DFT results

DFT-r2SCAN gives CBTS (BaCu₂SnS₄) [P3₁21] a Ba-projected ⟨ωph⟩ of 86 1/cm, a Cu-projected ⟨ωph⟩ of 106 1/cm, a Sn-projected ⟨ωph⟩ of 143 1/cm and a S-projected ⟨ωph⟩ of 237 1/cm. r2SCAN+U predicts that sodium manganese dioxide (NaMnO₂) [Pmmn] has a Na-projected ⟨ωph⟩ of 229 1/cm, a Mn-projected ⟨ωph⟩ of 274 1/cm and an O-projected ⟨ωph⟩ of 423 1/cm.